Computed values

r²SCAN+rVV10 run on bare Ru(0001) surface, reaction Ru(chd)(CO)3 → C9H7O3Ru* + H* (by C-H scission; Ru(chd)(CO)3 = tricarbonyl(1,3-cyclohexadiene)ruthenium) at a full inhibitor layer of butanal (bound by butanal → C4H7O* + ½ H2; 3.8 per nm²), A = 1.57 nm² per cell (remark: the inhibitors move aside, over an unknown barrier) finished: Bader charge of the reacting Ru atom at the transition state = 0.08 e, Bader charge of the reacting C atom at the transition state = -0.10 e, Bader charge of the reacting H atom at the transition state = -0.12 e
DD-RSH-CAM run on wurtzite aluminum nitride, beryllium at the aluminum position (BeAl) finished: distance from the Be atom to its nearest neighbour, N (charge 0) = 1.72 Å, displacement of the Be atom from the lattice site (charge 0) = 0.45 Å, distance from the Be atom to its nearest neighbour, N (charge -1) = 1.83 Å, displacement of the Be atom from the lattice site (charge -1) = 0.03 Å
binary-encounter-Bethe (BEB) theory on Hartree-Fock orbitals with an ωB97M-V threshold run on gaseous ZrF, name: zirconium monofluoride (remark: not checked against measurements; Hartree-Fock's electronic state may differ from DFT's; a ground state's spin is unsure) finished: peak total electron-impact ionization cross section = 6.51 Å², electron energy at the peak of the ionization cross section = 57 eV
r²SCAN+rVV10 run on N-doped 180° (010) domain wall (N on the O site) in the polar orthorhombic Pca2_1 phase of HfO2, with the tetragonal pattern reversed and the polar layers in register, which is locally Pbca, charge -1, defect at (0.25, 0.75, 0.25) of the non-polar parent's cell, 3-fold O site, one defect per 53 Å² of wall, wall moving with oxygen staying in its cation tetrahedron (remark: not checked against measurements; uncorrected for its images' field, which can attract the wall) finished: barrier for the wall to step through the defect (easier direction) = 1.985 eV, barrier for the wall to step through the defect (harder direction) = 2.030 eV, highest overall climb for the wall to pass the defect (easier direction) = 2.333 eV, highest overall climb for the wall to pass the defect (harder direction) = 2.376 eV
r²SCAN+rVV10 run on polar o-phase (Pca21) Hf0.5Zr0.5O2 (110) film with 8 layers of metal ions and vacuum on both sides, polar axis c, Hf and Zr in alternate planes, with 1 × (3 O replaced by 2 N) on each face per 37 Å² cell (remark: not checked against measurements) finished: spacing between cation layers 1 and 2 (counted from the face with the higher vacuum level) = 1.343 Å, spacing between cation layers 2 and 3 (counted from the face with the higher vacuum level) = 2.105 Å, spacing between cation layers 3 and 4 (counted from the face with the higher vacuum level) = 1.598 Å, spacing between cation layers 4 and 5 (counted from the face with the higher vacuum level) = 2.045 Å, spacing between cation layers 5 and 6 (counted from the face with the higher vacuum level) = 1.623 Å, spacing between cation layers 6 and 7 (counted from the face with the higher vacuum level) = 2.032 Å
scalar-relativistic CCSD(T) run on oxygen–potassium neutral-atom pair in isolation, head-on approach along the lowest potential curve found, at the stated c.m. energy (remark: not checked against measurements) finished: distance of closest approach (at 1 eV) = 1.531 Å, distance of closest approach (at 3 eV) = 1.422 Å, distance of closest approach (at 10 eV) = 1.195 Å, distance of closest approach (at 30 eV) = 0.969 Å, distance of closest approach (at 100 eV) = 0.749 Å, distance of closest approach (at 300 eV) = 0.559 Å
HSE06 on r²SCAN geometries run on amorphous In-Ga-O with In:Ga = 1:5, O atom (bonded to 1 In and 2 Ga; 3.27 Å from the defect) at an O vacancy holding one H (charge -1; as H on metal; the missing O was bonded to 3 Ga; nearest metals Ga at 1.6 Å, In at 1.8 Å, Ga at 2.1 Å, Ga at 3.1 Å and Ga at 3.4 Å) (remark: such values missed their lab check; a learned potential made the glass; metals trap two of the electrons, and in HSE06 such forms are almost never as stable as charge +1) finished: quadrupole coupling C_Q of ¹⁷O = 5.15 MHz
B2GP-PLYP-D3(BJ)//ωB97X-D3(BJ) run on the gas-phase ion-pair formation e⁻ + TaMeCl4 → TaMeCl3⁺ + Cl⁻ + e⁻ (remark: not checked against measurements) finished: thermochemical threshold energy at 0 K = 7.14 eV